Calculated properties

Calculations on a C atom (bonded to H, 2 C and Ru, and to Ir of the surface) of intact adsorbed RuCp2 on Ir(111)-(2×2) with 0.25 ML of O in fcc sites (adsorbed at a surface density of 0.98 × 10¹⁴ per cm²) with RPBE ΔSCF on r2SCAN+rVV10 geometries (remark: not checked against measurements; partly dissociated, with a bond stretched by over 18%) yield a C 1s XPS chemical shift vs. C bonded to H, 2 C and Ru in RuCp2 vapor with the work function of the adsorbate-free surface added of 0.51 eV.

With ωB97M-V without VV10//ωB97X-D3(BJ), we obtain for gaseous MgH(OH) (name: hydrido(hydroxo)magnesium) (remark: not checked against measurements) an α_iso (static, electronic) of 4.80 Å^3.

With r2SCAN+rVV10, we obtain for one Cl2 molecule in densified SiO2 glass (passing through a ring of 10 Si and 10 O at one periodic cell's bottleneck, centred 2.14 Å from the nearest atom of the undisturbed structure, closest contact 2.39 Å between Cl of the gas and O of the glass) (remark: not checked against measurements; the glass is a bond-switching model; for the intact gas, which may also react with the glass) a gas permeation barrier, taken as the maximum insertion energy along the easiest path through the glass with respect to the free gas of 2.79 eV, an energy barrier for diffusion along the easiest path through the glass (highest point minus lowest-energy site) of 2.99 eV and a ZPE correction to the permeation barrier of 0.05 eV.

With DFT-r2SCAN, we obtain for the 12 In atoms in a-In–Ga–Zn–O with cation ratio In:Ga:Zn = 1:1:4 (no defects, quench #4) (remark: not checked against measurements; a learned potential made the glass) a site-to-site standard deviation of the initial-state indium 1s core-level shift of 0.25 eV, a lowest initial-state In 1s core-level shift (CLS) with respect to the mean binding energy of -0.42 eV and a most positive initial-state In 1s chemical shift from the average binding energy of these indium atoms of 0.38 eV.

Calculations on the reaction CH3COOH + Sn(OH)2(CH3)(OSn(OH)2(CH3)) → Sn(OH)2(CH3)(OC(O)(CH3)) + Sn(OH)3(CH3) in aqueous solution (1 M undissociated species in pure water, implicit solvent only) with PBE0-D3(BJ)/SMD//B3LYP-D4 (remark: checked against only a few measurements) yield a Gibbs free energy change for the reaction at 25 °C of -15.9 kJ/mol.

Calculations on a Ga atom (neighbours O at 1.89, 1.92 and 2.02 Å; H at 1.53 Å; nearest metal In at 3.04 Å; 1.53 Å from the defect) at interstitial H (charge -1; as H on metal; nearest metals Ga at 1.5 Å, Ga at 2.8 Å, Zn at 3.0 Å, Ga at 3.1 Å and Zn at 3.7 Å) in amorphous InGaZnO4 of low density (5.24 g/cm³) with HSE06 ΔSCF on r2SCAN geometries (remark: not checked against measurements; a learned potential made the glass; usually not the lowest form at this charge; without the cell's charged background, about 0.2 eV higher per unit of positive charge) yield a Ga 2p XPS binding energy shift vs. the mean over Ga atoms in the defect-free film of 0.14 eV.

Calculations on the first transition state in the aqueous cleavage of the Si-O bond of Si(OH)2-O in the ring Si(OH)2O(SiH2O)2 (a cluster model of strained SiO2) by HF with H3O⁺ (3 further explicit waters, etchant at 1 mol/L, its parts already together, associative path; at this point: Si-F forms and H transfer) with B3LYP-D4/C-PCM yield a d(Si–O) for the bond to the leaving group of 1.653 Å, a magnitude of the imaginary wavenumber of 176 cm^-1, a bond-forming Si–F distance of 2.099 Å and a ∠(forming bond, bond to LG) of 83 degrees.

Calculations on the Σ51 (117)[1-10] symmetric tilt grain boundary in diamond-cubic C with DFT-HSE06 (remark: not checked against measurements; a lower structure may exist) yield a γGB of 3.681 J m⁻².

With DFT-r2SCAN, we obtain for a free-standing 0.63 nm thick (100) film of Mo (Im-3m) (4 atomic layers) (remark: this method missed its lab check on elements' work functions; magnetic here, unlike the bulk, perhaps spuriously) a workfunction ϕ of 3.74 eV.

Calculations on ligand loss from Al(CH3CH(CH2)CH3)2F* to give Al(CH3CH(CH2)CH3)F* and CH3CH(CH2)CH3* on aluminum/rhodium-terminated RhAl(110) with optB88-vdW//rev-vdW-DF2 (remark: the same calculation in rev-vdW-DF2 missed its lab check) yield an activation barrier relative to the adsorbed reactant of 0.46 eV and a transition-state energy relative to the gas-phase reactant of -1.78 eV.

Calculations on an O atom (bonded to 3 Ga; 2.82 Å from the defect) at interstitial H (charge +1; as a hydroxyl; nearest metals Ga at 2.5 Å, Ga at 2.5 Å, Ga at 2.7 Å, Ga at 3.3 Å and Ga at 3.5 Å) in amorphous ternary oxide containing indium and gallium in a mole ratio of 1 to 2 with DFT-r2SCAN (remark: not checked against measurements; a learned potential made the glass; without the cell's charged background, about 0.2 eV higher per unit of positive charge; with the core hole its sign may differ) yield an O 1s binding energy shift in the initial-state approximation, relative to the O mean in the pristine film of -0.05 eV and an initial-state contribution to the O 1s binding energy shift, referenced to the same atom with no defect present of 0.12 eV.

Calculations on a Zn atom (bonded to 5 O; 2.87 Å from the defect) at interstitial H (charge +1; as a hydroxyl; nearest metals Zn at 2.4 Å, Zn at 2.4 Å, In at 2.6 Å, Zn at 2.8 Å and Zn at 2.9 Å) in a-In–Ga–Zn–O with cation ratio In:Ga:Zn = 3:1:1 with DFT-r2SCAN (remark: such values missed their lab check; a learned potential made the glass; the sign means little, as η is near 1) yield a ⁶⁷Zn quadrupole coupling constant (C_Q) of -25.6 MHz and a η (EFG) of 0.99.

With RPBE//rev-vdW-DF2, we obtain for the reaction Rh(cod)(Cp)* → Rh(cod)* + (Cp)* on Rh(111) (cod: 1,5-cyclooctadiene) (remark: the path may rise further; only an estimate, as no saddle converged) a transition-state energy relative to the gas-phase reactant of 0.79 eV.

Calculations on the first transition state in the aqueous cleavage of the Si-N bond of Si(NH2)3-NH2 (a cluster model of silicon nitride) by water (helped by HF) (3 further explicit waters, etchant at 1 mol/L, associative path; at this point: Si-O forms) with ωB97M-V/SMD//B3LYP-D4 yield a Wiberg bond order between the central Si and the leaving N of 0.83, a partial charge on the central Si from IAO population analysis of 1.74 e, an IAO partial charge of the leaving nitrogen atom of -1.05 e and a WBI of the forming Si–O bond of 0.18.

With rev-vdW-DF2//r2SCAN+rVV10, we obtain for AlMe3 adsorbed on hydroxylated α-Al2O3(1-102), with 4.1 terminal OH and 4.1 bridging OH per nm² (coverage 0.82 per nm², reacted: split into AlC2H6 (on Al and O) and CH3 (on Al), 1 Al-C bond opened) (remark: not checked against measurements; counts from the monomer, though the vapour can be largely dimers; other products may be lower) a ΔE_ads, reactive, from the gas phase (exothermic < 0) of -1.98 eV.

Calculations on the gas-phase reaction RuBr3 + NH3 → RuBr2(NH2) + HBr with CCSD(T)//PBE0-D3(BJ) (remark: not checked against measurements; a ground state's spin is unsure; the program warned about an electronic state) yield a ΔH(298 K) of reaction of 36.3 kJ/mol.